With WC, we obtain for K₈TiPbO₈ (space group P1) (remark: doubtful: it includes the strain energy of another functional's geometry) a mixing enthalpy with respect to P-1 K₄PbO₄ and P-1 K₄TiO₄ of 4.599 meV/atom.